First-principles data

tetragonal Cs2 F5 O1 Ta1 (I4mm, #107) was studied in r2SCAN meta-GGA (remark: without LO-TO splitting), where its top zone-centre optical mode equals 882 cm⁻¹.
Within GGA-PBEsol, rhombohedral Cd3 Hg2 S5 (R3m, #160) (remark: without LO-TO splitting) is found to have a top zone-centre optical mode of 292 cm⁻¹.